Simulation summary

Formula & Symmetry & Case & Theory & Remark & E_form [eV] \\
\hline
monoclinic Al₆PAs₃Sb₂ & Pm, #6 & neutral antimony vacancy (V_Sb) (site 2 of 2), relative to the pure elements, supercell of 24 atoms & PET-OMat-S (machine-learned potential) & - & 3.01 \\
hexagonal MgZr₃C₂ & P6₃/mmc, #194 & neutral interstitial carbon (Cᵢ), relative to the pure elements, supercell of 36 atoms & hybrid DFT (HSE06) & doubtful: it includes the strain energy of another functional's geometry & 0.37 \\
tetragonal TaRu₂Pt & P4/mmm, #123 & neutral carbon interstitial (Cᵢ), relative to the pure elements, supercell of 32 atoms & DFT (PBEsol) & - & 0.04 \\
monoclinic Y₂Pt₈P & Cm, #8 & neutral platinum vacancy (V_Pt) (site 4 of 5), relative to the pure elements, supercell of 33 atoms & DFT (r2SCAN) & - & 1.90 \\
monoclinic Y₂Hf₂N₃ & C2/m, #12 & neutral nitrogen vacancy (V_N) (next to 3 Hf and 3 Y), relative to the pure elements, supercell of 35 atoms & DFT (PBEsol) & - & 4.48 \\
tetragonal ScCu₄ZnAl₂ & P4/mmm, #123 & neutral copper-on-scandium antisite defect (Cu_Sc), relative to the pure elements, supercell of 32 atoms & hybrid DFT (HSE06) & doubtful: it includes the strain energy of another functional's geometry & 1.00 \\
tetragonal ScZrTi₂P₂ & I4mm, #107 & neutral phosphorus vacancy (V_P) (next to 4 Sc, 4 Ti and 1 Zr), relative to the pure elements, supercell of 30 atoms & hybrid DFT (HSE06) & doubtful: it includes the strain energy of another functional's geometry & 5.13 \\
monoclinic In₆Ga₂As₇Sb & Cm, #8 & neutral antimony-on-indium antisite defect (Sb_In) (site 3 of 6), relative to the pure elements, supercell of 48 atoms & PET-OMat-S+D3(BJ) (machine-learned potential) & - & 1.55 \\
trigonal Ba₂Sr₇ & P3̄1m, #162 & neutral strontium-on-barium antisite defect (Sr_Ba), 27-atom supercell, Ba-rich conditions & optPBE-vdW & doubtful: it includes the strain energy of another functional's geometry & -0.02 \\
Y6BS5 & C2/m & neutral S vacancy (site 1 of 3), 36-atom cell, from the pure elements & DFT (PBEsol) & - & 4.41 \\
rhombohedral HfGe₃Si₂N₈ & R3m, #160 & neutral nitrogen vacancy (V_N) (next to 2 Ge and 2 Si), relative to the pure elements, supercell of 28 atoms & DFT (r2SCAN) & - & 3.61 \\
Mg4Pt5Cu & P4/mmm & neutral Cu-on-Mg antisite (site 1 of 2), 40-atom cell, from the pure elements & DFT (r2SCAN) & - & 1.47 \\
monoclinic Nb₄AsP₃ & Pc, #7 & neutral niobium vacancy (V_Nb) (next to 2 As and 4 P), relative to the pure elements, supercell of 32 atoms & PET-OMAD-S (machine-learned potential) & - & 3.42 \\
tetragonal RhPd₂In₄ & I4/mmm, #139 & neutral rhodium-on-palladium antisite defect (Rh_Pd), relative to the pure elements, supercell of 28 atoms & hybrid DFT (HSE06) & doubtful: it includes the strain energy of another functional's geometry & 0.03 \\
MgGeP2 & P-4m2 & neutral P vacancy, 32-atom cell, from the pure elements & SCAN & doubtful: it includes the strain energy of another functional's geometry & 1.84 \\
tetragonal NpAsSe & P4/nmm, #129 & neutral neptunium vacancy (V_Np), relative to the pure elements, supercell of 24 atoms & DFT-LDA & doubtful: it includes the strain energy of another functional's geometry & 2.39 \\